Simulation summary

Within rVV10, AgAuBr2Cl2 (P-1) is found to have an average volume per atom of 26.3 A^3/atom.

Li₄Sr₃SnSiN₆ (Cm) was studied in r2SCAN+rVV10 (remark: doubtful: it includes the strain energy of another functional's geometry), where its formation energy equals -0.89 eV/atom.

Al₂PNbO₈ (Cmmm) was studied in PBEsol (remark: doubtful), where its mean high-frequency relative permittivity equals 4.764 and its long-wavelength refractive index n∞ averaged over polarisation directions equals 2.183.

BaSrFe2O6 (Fm-3m) was studied in HSE06 (remark: without LO-TO splitting), where its ω_max(Γ) equals 484 cm^-1.

Within r2SCAN, Au3NbTe4 (P-43m) (-3% biaxial strain in the (110) plane) is found to have a density of 8.323 g/cc, a mean NN distance of 2.699 angstrom, a minimum distance from Nb to its nearest neighbors of 2.727 angstrom, a longest Nb bond length in the first coordination shell of 2.728 angstrom and an out-of-plane strain normal to (110) of 2.302 %.

Within MACE-MPA-0 (machine-learned potential), Cs₂Pd₃Se₄ (Fmmm) is found to have an average volume per atom of 30.2 A^3/atom.

In2Al3As3P2 (R3m) (+1% biaxial strain in the (0001) plane) was studied in SevenNet-l3i5 (machine-learned potential), where its average volume per atom equals 25.1 A^3/atom.

Y₂Cu₂Zn (Immm) was studied in TPSS, where its density of states N(E) averaged over approximately EF ± 0.2 eV equals 0.842 states/eV per atom.

Within LDA, LiTiRhSi (F-43m) is found to have a formation energy of -0.87 eV/atom.

Ga5N2As2Sb (R3m) (-1% biaxial strain in the (0001) plane) was studied in r2SCAN, where its min. optical phonon freq. at Γ (imag. as negative) equals 38.06 cm^-1.

BaPbTe₂ (R3m) was studied in PBEsol, where its Debye characteristic temperature from elastic data equals 161.0 K.

In₅Ga₂P₇ (R3m) was studied in PET-OMAD-S (machine-learned potential), where its min. optical phonon freq. at Γ (imag. as negative) equals 31.65 cm^-1, its lattice thermal conductivity at 300 K, averaged over x, y and z equals 26.78 W/(m·K), its lattice thermal conductivity κ⊥ (normal to c) at 300 K equals 28.54 W/(m·K), its lattice thermal conductivity parallel to c (300 K) equals 23.27 W/(m·K) and its average lattice thermal conductivity of the isotopically pure crystal at 300 K equals 27.05 W/(m·K).

Within optB88-vdW, In₄BSb₅ (Imm2) (remark: doubtful: it includes the strain energy of another functional's geometry) is found to have a formation energy of 0.11 eV/atom.

Within HSEsol, Li₃Ga (Fm-3m) (under biaxial strain of -1.2% in the (110) plane) is found to have a min. optical phonon freq. at Γ (imag. as negative) of 210.9 cm^-1.

Within r2SCAN, Sc3GaN4 (Cmmm) (-1.5% biaxial strain in the (010) plane) is found to have a min. optical phonon freq. at Γ (imag. as negative) of 47.13 cm^-1.

B₄NP₃ (P3m1) was studied in LDA, where its formation energy equals -0.35 eV/atom.

Within HSE06, titanium arsenide (TiAs) (P6₃/mmc) (at 2.5 GPa) is found to have a calculated bandgap of 0.00 eV.

Within r2SCAN, Be₃Hg₂ZnS₆ (P3m1) is found to have an average volume per atom of 18.7 A^3/atom.

LaIrAsO (P4/nmm) was studied in LDA, where its average volume per atom equals 17.3 A^3/atom.

MgNi₂Al (P4/mmm) was studied in HISS, where its calculated bandgap equals 0.00 eV.

Within PBEsol, Ca2HgNP (P4/mmm) is found to have a second-order elastic constant C33 of 155.8 GPa, a second-order elastic constant C44 of 38.23 GPa, a polycrystalline Poisson's ratio ν (Hill average) of 0.254, a longitudinal sound velocity vl (polycrystalline) of 4.865 km s⁻¹, a transverse sound velocity vt of the polycrystalline aggregate of 2.792 km s⁻¹ and a Debye characteristic temperature from elastic data of 344.0 K.

Within MACE-MPA-0 (machine-learned potential), Hg₂Sn₂As₃Sb (C2) is found to have a min. optical phonon freq. at Γ (imag. as negative) of 13.79 cm^-1.

Hf₂ZrTiN₂ (Amm2) was studied in PBEsol (remark: without LO-TO splitting), where its ω_max(Γ) equals 584 cm^-1.

aluminum niobate (AlNbO₄) (P2₁/c) was studied in SevenNet-0 (machine-learned potential), where its average volume per atom equals 10.7 A^3/atom.

Mo3Cr (Pm-3n) was studied in PET-OMAD-S (machine-learned potential), where its bulk modulus B equals 256 GPa.

Within r2SCAN, Zn₂STe (C2) is found to have an average volume per atom of 23.8 A^3/atom.

Na2YBiTe3Se (Pm) was studied in r2SCAN, where its average volume per atom equals 31.0 A^3/atom.

Within PBEsol, MgZn₃O₄ (R3m) is found to have an average volume per atom of 11.8 A^3/atom.

CsK₃Au₂Bi₂ (Pm) was studied in LDA (VWN), where its calculated bandgap equals 0.62 eV.

Sn₃MoS₆Se₂ (P3m1) was studied in mBEEF (remark: doubtful: it includes the strain energy of another functional's geometry), where its formation energy equals -0.34 eV/atom.

AuPbCl₃ (Pm) was studied in PBEsol, where its formation energy equals -0.70 eV/atom.

Within PBEsol, Ti₃Pd₅ (P4/mmm) (+3% biaxial (001) strain at constant perpendicular cell length) (remark: without LO-TO splitting) is found to have an ω_max(Γ) of 245 cm^-1.